2H-MoTe2 (P63/mmc), cobalt in an interstitial position | HSE06 (remark: a lower state may be missing; this method missed its lab check on levels) | zero phonon line (electron capture at charge +1): 0.86 eV | relaxation energy (electron capture at charge +1): 0.07 eV | emission peak if radiative (electron capture at charge +1): 0.79 eV | emission width at 300 K (electron capture at charge +1): 0.14 eV
an extra Ru atom in amorphous MoN, relaxed from the largest voids, mean over sites | RPBE on r2SCAN geometries (remark: not checked against measurements; a learned potential made the glass) | solution energy (against bulk Ru): 1.15 eV
As1 Ga1, chromium-for-gallium substitution, charge 0, spin 3/2, about C3v symmetry, nucleus: Ga with 4 As at 2.44 to 2.46 Å, 3.97 Å from the atom with the most spin, mean of 3 alike | r2SCAN on HSE06 geometries | net spin on the atom (in its Voronoi cell): 0.005 electrons
(101) face of alpha-cristobalite SiO2 carrying 4.9 hydroxyls per square nanometre as single silanols, C atom (in C6H17N3Zr; bonded to 3 H and N; one of 5 alike) of the adsorbed product of the step O-Zr(NMe2)3* + H → O-Zr(NMe2)2(NMeCH2)* + H2 (earlier: Zr(NMe2)4 binds at O-H and loses NMe2 as HNMe2), coverage = 0.61/nm2 | r2SCAN ΔSCF on r2SCAN+rVV10 geometries (remark: its lab check passed, but had no case like this; the product may have lower forms) | core-level C 1s binding energy (from the vacuum level of the adsorbate-free surface, calibrated to one measured line): 290.76 eV
hydroxylated monoclinic HfO2(-111), with 2.3 terminal OH and 2.3 bridging OH per nm², reaction O-H* + SiH3Me → O-SiH2Me* + H2 (first ligand exchange), 1.31 nm² cell | rev-vdW-DF2//r2SCAN+rVV10 (remark: not checked against measurements) | adsorption energy before reaction (negative if bound): -0.53 eV | reaction energy (from the separated reactants to the separated products): -0.97 eV | reaction energy (from the separated reactants to the separated products, at the best site found): -1.14 eV | reaction energy (from the separated reactants to the adsorbed products, before desorption): -1.14 eV | desorption energy of the gaseous product: 0.17 eV
ordered In0.5Al0.5P (P-4m2), palladium-for-indium substitution | r²SCAN (remark: the spin is unsure) | unpaired electrons (charge +1): 0.0 | unpaired electrons (charge 0): 1 | unpaired electrons (charge -2): 1 | local moment on the Pd atom (charge 0, in its PAW sphere): 0.27 μB | local moment on the Pd atom (charge -2, in its PAW sphere): 0.37 μB
bare θ-TaN(0001), ending in Ta, surface Ta atom (bonded to H and 3 N, and to O of the adsorbate; level with the adsorbate-free surface's top heavy atom) beside reacted acetic acid (split into C2H3O (on Ta), O (on Ta) and H (on Ta)), coverage = 1.12/nm2 | r2SCAN ΔSCF on r2SCAN+rVV10 geometries (remark: its lab check passed, but had no case like this; the surface is metastable, as it has a lower form; other products may be lower) | core-level Ta 4f7/2 binding-energy shift (relative to the substrate's own line): -0.38 eV | initial-state part of the Ta 4f7/2 shift (relative to the substrate's own line): -0.02 eV | final-state (screening) part of the Ta 4f7/2 shift (relative to the substrate's own line): -0.36 eV
β-Ga2O3 (C2/m), defect pair of an iron-for-gallium substitution and a lithium-for-gallium substitution, charge +1, spin 3, on the Ga site with 4 O at a mean 1.84 Å and the Ga site with 6 O at a mean 2.00 Å, about C1 symmetry, nucleus: Ga with 4 O at 1.82 to 1.90 Å, 5.42 Å from the atom with the most spin | DD-PBE0 on HSE06 geometries (remark: the isotropic part lacks core polarization) | isotropic ⁶⁹Ga hyperfine coupling a: -13.3 MHz | axial ⁶⁹Ga hyperfine coupling b (A∥ = a + 2b): 0.21 MHz